## Nb2VMn3 [R-3m], (02-21) surface
DFT-r2SCAN results
surface energy σ: 2.43 J/m²

## Nb3In [No. 223], (310) surface plane
DFT-r2SCAN results
surface energy σ: 2.03 J/m²

## BaV4O6 [No. 123], (100) surface plane
DFT-r2SCAN results
surface energy σ: 1.16 J/m²

## Ba2MgO3 [No. 15], (10-1) surface plane
DFT-r2SCAN results
surface energy σ: 0.70 J/m²